Simulation summary

Formula & Symmetry & System & Functional & Lattice parameter a [angstrom] & c lattice constant [angstrom] & ⟨d⟩ from the doped site to its 4 NNs [angstrom] & Atomic volume change ΔΩ/Ω$_{0}$ [%] \\
\hline
δ-gallium selenide & P6$_{3}$mc & iron dopant on a gallium site (FeGa) (site 1 of 4), 12.5% Fe substitution & PBE+D3(BJ) & 3.810 & 30.80 & 2.274 & -1.857 \\